Computed values

With r2SCAN, we obtain for Pt₂Ir₂La₅ in Cmce a per-atom electron population of the occupied La(5d) states of 2.1, an E_F-referenced center of mass of the occupied La 5d partial DOS of -2.60 eV, a per-atom electron population of the occupied La(4f) states of 0.2, an E_F-referenced center of mass of the occupied La 4f partial DOS of -2.23 eV, a per-atom electron population of the occupied Ir(5d) states of 8.1 and an E_F-referenced center of mass of the occupied Ir 5d partial DOS of -2.48 eV.
Calculations on InNbRu₂ in P4/mmm with r2SCAN yield a per-atom electron population of the occupied In(5p) states of 2.1 and an E_F-referenced center of mass of the occupied In 5p partial DOS of -4.18 eV.
Calculations on In₂ZnLa₈ in C2/m with r2SCAN yield a per-atom electron population of the occupied La(5d) states of 2.3, an E_F-referenced center of mass of the occupied La 5d partial DOS of -1.16 eV, a per-atom electron population of the occupied La(4f) states of 0.1, an E_F-referenced center of mass of the occupied La 4f partial DOS of -0.77 eV, a per-atom electron population of the occupied Zn(3d) states of 9.9 and an E_F-referenced center of mass of the occupied Zn 3d partial DOS of -7.22 eV.
Calculations on ZnAuIrHf in I4̄m2 with r2SCAN yield a per-atom electron population of the occupied Hf(5d) states of 3.3, an E_F-referenced center of mass of the occupied Hf 5d partial DOS of -3.53 eV, a per-atom electron population of the occupied Ir(5d) states of 8.2, an E_F-referenced center of mass of the occupied Ir 5d partial DOS of -3.18 eV, a per-atom electron population of the occupied Au(5d) states of 9.5 and an E_F-referenced center of mass of the occupied Au 5d partial DOS of -6.14 eV.
With r2SCAN+rVV10, we obtain for Hg₂NaRbI₆ in R3 a per-atom electron population of the occupied Rb(4p) states of 6.0, a mean energy of the filled rubidium 4p states measured from the valence band edge of -9.70 eV, a per-atom electron population of the occupied Hg(5d) states of 10, a mean energy of the filled mercury 5d states measured from the valence band edge of -5.96 eV, a per-atom electron population of the occupied I(5p) states of 5.5 and a mean energy of the filled iodine 5p states measured from the valence band edge of -1.05 eV.
With r2SCAN, we obtain for Nb₂Nd₄Na₂K₂O₁₃ in C2/c a per-atom electron population of the occupied K(3p) states of 6.0, a mean energy of the filled potassium 3p states measured from the valence band edge of -12.44 eV, a per-atom electron population of the occupied Nd(5d) states of 1.2, a mean energy of the filled neodymium 5d states measured from the valence band edge of -2.04 eV, a per-atom electron population of the occupied Nb(4d) states of 2.6 and a mean energy of the filled niobium 4d states measured from the valence band edge of -3.33 eV.
Calculations on PrBiCu2O2S2 in P4mm with r2SCAN yield a per-atom electron population of the occupied Cu(3d) states of 9.8, a mean energy of the filled copper 3d states measured from the valence band edge of -1.97 eV, a per-atom electron population of the occupied O(2p) states of 4.9, a mean energy of the filled oxygen 2p states measured from the valence band edge of -4.03 eV, a per-atom electron population of the occupied S(3p) states of 4.9 and a mean energy of the filled sulfur 3p states measured from the valence band edge of -3.73 eV.
With r2SCAN+rVV10, we obtain for C₇H₁₃N₃O₃ in P2₁ a per-atom electron population of the occupied N(2p) states of 3.4 and a mean energy of the filled nitrogen 2p states measured from the valence band edge of -6.27 eV.
With r2SCAN, we obtain for Sc₂SiP in Cmcm a per-atom electron population of the occupied Sc(3d) states of 1.9, an E_F-referenced center of mass of the occupied Sc 3d partial DOS of -2.36 eV, a per-atom electron population of the occupied Si(3p) states of 3.1, an E_F-referenced center of mass of the occupied Si 3p partial DOS of -3.26 eV, a per-atom electron population of the occupied P(3p) states of 4.1 and an E_F-referenced center of mass of the occupied P 3p partial DOS of -2.89 eV.
With r2SCAN, we obtain for AlV₄C₂P in P6̄m2 a per-atom electron population of the occupied V(3d) states of 3.9, an E_F-referenced center of mass of the occupied V 3d partial DOS of -2.91 eV, a per-atom electron population of the occupied Al(3p) states of 2.3, an E_F-referenced center of mass of the occupied Al 3p partial DOS of -3.37 eV, a per-atom electron population of the occupied C(2p) states of 3.3 and an E_F-referenced center of mass of the occupied C 2p partial DOS of -4.68 eV.
With r2SCAN, we obtain for Y3Pt2Zn4 in C2/m a per-atom electron population of the occupied Y(4d) states of 2.3, an E_F-referenced center of mass of the occupied Y 4d partial DOS of -2.47 eV, a per-atom electron population of the occupied Pt(5d) states of 9.1, an E_F-referenced center of mass of the occupied Pt 5d partial DOS of -3.42 eV, a per-atom electron population of the occupied Zn(3d) states of 9.9 and an E_F-referenced center of mass of the occupied Zn 3d partial DOS of -7.39 eV.
Calculations on Ga₂ZnMn₃ in P4/mmm with r2SCAN yield a per-atom electron population of the occupied Ga(4p) states of 2.6 and an E_F-referenced center of mass of the occupied Ga 4p partial DOS of -3.85 eV.
With r2SCAN, we obtain for Ga₂Pt₂NiFeTi₂ in P4̄m2 a per-atom electron population of the occupied Ti(3d) states of 2.9, an E_F-referenced center of mass of the occupied Ti 3d partial DOS of -2.69 eV, a per-atom electron population of the occupied Fe(3d) states of 6.9, an E_F-referenced center of mass of the occupied Fe 3d partial DOS of -2.03 eV, a per-atom electron population of the occupied Ni(3d) states of 8.9 and an E_F-referenced center of mass of the occupied Ni 3d partial DOS of -1.90 eV.
With r2SCAN, we obtain for ZnAuBaGe₂ in I4̄m2 a per-atom electron population of the occupied Ba(5p) states of 6.0, an E_F-referenced center of mass of the occupied Ba 5p partial DOS of -13.43 eV, a per-atom electron population of the occupied Au(5d) states of 9.7, an E_F-referenced center of mass of the occupied Au 5d partial DOS of -4.85 eV, a per-atom electron population of the occupied Zn(3d) states of 10 and an E_F-referenced center of mass of the occupied Zn 3d partial DOS of -7.51 eV.
With r2SCAN, we obtain for MnAsSe in Pmn21 a per-atom electron population of the occupied Mn(3d) states of 5.4, an E_F-referenced center of mass of the occupied Mn 3d partial DOS of -3.66 eV, a per-atom electron population of the occupied As(4s) states of 1.8, an E_F-referenced center of mass of the occupied As 4s partial DOS of -11.09 eV, a per-atom electron population of the occupied As(4p) states of 3.6 and an E_F-referenced center of mass of the occupied As 4p partial DOS of -3.50 eV.
Calculations on In₅CuPtBa in Imm2 with r2SCAN yield a per-atom electron population of the occupied Ba(5p) states of 6.0, an E_F-referenced center of mass of the occupied Ba 5p partial DOS of -13.94 eV, a per-atom electron population of the occupied Pt(5d) states of 9.1, an E_F-referenced center of mass of the occupied Pt 5d partial DOS of -3.49 eV, a per-atom electron population of the occupied Cu(3d) states of 9.7 and an E_F-referenced center of mass of the occupied Cu 3d partial DOS of -3.41 eV.